| Compound | Method | Remark | Result |
|---|---|---|---|
| In0.1875Ga0.8125As0.625Sb0.375/Al0.5Ga0.5As0.25Sb0.75 heterojunction on a (001) InP substrate | HSE06 with spin–orbit coupling | - | ΔE_c (Al0.5Ga0.5As0.25Sb0.75 relative to In0.1875Ga0.8125As0.625Sb0.375) 0.686 eV; ΔE_v (In0.1875Ga0.8125As0.625Sb0.375 relative to Al0.5Ga0.5As0.25Sb0.75) -0.0526 eV; computed energy gap of In0.1875Ga0.8125As0.625Sb0.375 0.552 eV; computed energy gap of Al0.5Ga0.5As0.25Sb0.75 1.19 eV |
| InGaAs (In content 43.75%)/In0.5Al0.25Ga0.25P heterojunction on a (001) GaAs substrate | HSE06 with spin–orbit coupling | - | ΔE_c (In0.5Al0.25Ga0.25P relative to In0.4375Ga0.5625As) 0.657 eV; ΔE_v (In0.4375Ga0.5625As relative to In0.5Al0.25Ga0.25P) 0.759 eV; computed energy gap of In0.4375Ga0.5625As 0.784 eV; computed energy gap of In0.5Al0.25Ga0.25P 2.20 eV |
| Al0.5Ga0.5As0.75P0.25/Al0.3125Ga0.6875P0.6875Sb0.3125 on GaAs(001) | HSE06 with spin–orbit coupling | - | ΔE_c (Al0.3125Ga0.6875P0.6875Sb0.3125 relative to Al0.5Ga0.5As0.75P0.25) 0.0164 eV; ΔE_v (Al0.5Ga0.5As0.75P0.25 relative to Al0.3125Ga0.6875P0.6875Sb0.3125) -0.411 eV; computed energy gap of Al0.5Ga0.5As0.75P0.25 1.90 eV; computed energy gap of Al0.3125Ga0.6875P0.6875Sb0.3125 1.50 eV |
| SiGe (Ge content 87.5%)/GaPSb (Sb content 50%) heterojunction on a (110) GaAs substrate | HSE06 with spin–orbit coupling | this method failed a lab check: barrier for electrons | ΔE_c (GaP0.5Sb0.5 relative to Si0.125Ge0.875) 0.180 eV |
| Ge/SiGe (Ge content 81.25%) heterojunction on a (110) Si0.1875Ge0.8125 substrate | HSE06 with spin–orbit coupling | - | ΔE_c (Si0.1875Ge0.8125 relative to Ge) 0.0821 eV; ΔE_v (Ge relative to Si0.1875Ge0.8125) 0.196 eV; computed energy gap of Ge 0.662 eV; computed energy gap of Si0.1875Ge0.8125 0.940 eV |
| InGaAs (In content 56.25%)/AlAsSb (Sb content 37.5%) heterojunction on a (001) InP substrate | HSE06 with spin–orbit coupling | - | ΔE_c (AlAs0.625Sb0.375 relative to In0.5625Ga0.4375As) 0.818 eV; ΔE_v (In0.5625Ga0.4375As relative to AlAs0.625Sb0.375) 0.104 eV; computed energy gap of In0.5625Ga0.4375As 0.601 eV; computed energy gap of AlAs0.625Sb0.375 1.52 eV |
| InGaAs (In content 62.5%)/InAlP (In content 68.75%) heterojunction on a (001) InP substrate | HSE06 with spin–orbit coupling | - | ΔE_c (In0.6875Al0.3125P relative to In0.625Ga0.375As) 0.795 eV; ΔE_v (In0.625Ga0.375As relative to In0.6875Al0.3125P) 0.504 eV; computed energy gap of In0.625Ga0.375As 0.536 eV; computed energy gap of In0.6875Al0.3125P 1.83 eV |
| InGaAs (In content 81.25%)/AlAsSb (Sb content 62.5%) heterojunction on a (001) In0.75Al0.25As substrate | HSE06 with spin–orbit coupling | - | ΔE_c (AlAs0.375Sb0.625 relative to In0.8125Ga0.1875As) 1.10 eV; ΔE_v (In0.8125Ga0.1875As relative to AlAs0.375Sb0.625) -0.0175 eV; computed energy gap of In0.8125Ga0.1875As 0.406 eV; computed energy gap of AlAs0.375Sb0.625 1.48 eV |